Simulation summary

Task: estimate the r²SCAN+rVV10 with HSE06 band edges result for BaSiN₂ (010) [Cmce] on KLaO₂ (10-14) [R-3m].
Answer: valence band offset ΔEv (positive if lower in KLaO₂) 2.08 eV and conduction band offset ΔEc (positive if lower in KLaO₂) 1.08 eV

Task: estimate the r²SCAN+rVV10 with HSE06 band edges result for AgInS₂ (110) [I-42d] on AlAs (110) [F-43m] (remark: not checked against measurements).
Answer: valence band offset ΔEv (positive if lower in AlAs) -0.58 eV and conduction band offset ΔEc (positive if lower in AlAs) -1.10 eV

Task: estimate the r²SCAN+rVV10 with HSE06 band edges result for P-6m2 GaSe(0001) on P-3m1 ZrS2(0001).
Answer: valence band offset ΔEv (positive if lower in ZrS₂) 1.38 eV and conduction band offset ΔEc (positive if lower in ZrS₂) 1.49 eV

Task: estimate the r²SCAN+rVV10 with HSE06 band edges result for CuInSe₂ (103) [I-42d] on AgInS₂ (103) [I-42d], lattice match 3 (remark: not checked against measurements).
Answer: valence band offset ΔEv (positive if lower in AgInS₂) 0.57 eV and conduction band offset ΔEc (positive if lower in AgInS₂) -0.14 eV

Task: estimate the r²SCAN+rVV10 with HSE06 band edges result for SiGe (110) [F-43m] on BaSrTi₂O₆ (100) [I4mm] [perovskite (110)].
Answer: valence band offset ΔEv (positive if lower in BaSrTi₂O₆) 3.23 eV and conduction band offset ΔEc (positive if lower in BaSrTi₂O₆) 0.93 eV

Q: What does r²SCAN+rVV10 with HSE06 band edges give for Sr₄P₂O (101) [I4/mmm] on SrMg₂Sb₂ (0001) [P-3m1]?
A: The valence band offset ΔEv (positive if lower in SrMg₂Sb₂) is -0.86 eV and the conduction band offset ΔEc (positive if lower in SrMg₂Sb₂) is -0.25 eV.

Task: estimate the r²SCAN+rVV10 with HSE06 band edges result for TiP₂S₆ (100) [Fdd2] on CaSnO₃ (010) [Pnma].
Answer: valence band offset ΔEv (positive if lower in CaSnO₃) 0.31 eV and conduction band offset ΔEc (positive if lower in CaSnO₃) -1.57 eV

Task: estimate the r²SCAN+rVV10 result for I-42d AgAlTe2(101) on I-42d ZnSnSb2(101), fit 2 (remark: this method missed its lab check).
Answer: valence band offset ΔEv (positive if lower in ZnSnSb₂) -0.53 eV and conduction band offset ΔEc (positive if lower in ZnSnSb₂) 0.99 eV

Q: What does r²SCAN+rVV10 with HSE06 band edges give for CdSnAs₂ (100) [I-42d] on Rb₂PtC₂ (10-10) [P-3m1]?
A: The valence band offset ΔEv (positive if lower in Rb₂PtC₂) is -0.69 eV and the conduction band offset ΔEc (positive if lower in Rb₂PtC₂) is -1.99 eV.

Task: estimate the r²SCAN+rVV10 with HSE06 band edges result for Fm-3m CdO(100) on I-42d AgAlTe2(101).
Answer: valence band offset ΔEv (positive if lower in AgAlTe₂) -1.42 eV and conduction band offset ΔEc (positive if lower in AgAlTe₂) -2.50 eV

Q: What does r²SCAN+rVV10 with HSE06 band edges give for InGaP₂ (001) [P-4m2] [zincblende (100)] on ZnSiAs₂ (100) [I-42d], lattice match 4 (remark: not checked against measurements)?
A: The valence band offset ΔEv (positive if lower in ZnSiAs₂) is -0.27 eV and the conduction band offset ΔEc (positive if lower in ZnSiAs₂) is -0.18 eV.

Q: What does HSE give for ZnGeAs₂ (100) [I-42d] on GaP (100) [F-43m], lattice match 2 (remark: not checked against measurements)?
A: The valence band offset ΔEv (positive if lower in GaP) is 0.55 eV and the conduction band offset ΔEc (positive if lower in GaP) is -0.62 eV.

Task: estimate the r²SCAN+rVV10 with HSE06 band edges result for CuGaS₂ (101) [I-42d] on In₂Ge₂O₇ (010) [C2/m].
Answer: valence band offset ΔEv (positive if lower in In₂Ge₂O₇) 2.38 eV and conduction band offset ΔEc (positive if lower in In₂Ge₂O₇) 0.69 eV

Q: What does r²SCAN+rVV10 with HSE06 band edges give for TiO₂ (101) [I4₁/amd] on GaSe (0001) [P-6m2]?
A: The valence band offset ΔEv (positive if lower in GaSe) is -2.91 eV and the conduction band offset ΔEc (positive if lower in GaSe) is -1.10 eV.

Q: What does r²SCAN+rVV10 with HSE06 band edges give for BaTiO₃ (010) [Amm2] on Sr₂PdO₃ (001) [Immm]?
A: The valence band offset ΔEv (positive if lower in Sr₂PdO₃) is -2.09 eV and the conduction band offset ΔEc (positive if lower in Sr₂PdO₃) is -0.61 eV.

Q: What does r²SCAN+rVV10 with HSE06 band edges give for I41/amd In2S3(001) on I-42m Cu2CdSnS4(001)?
A: The valence band offset ΔEv (positive if lower in Cu₂CdSnS₄) is -0.90 eV and the conduction band offset ΔEc (positive if lower in Cu₂CdSnS₄) is -0.04 eV.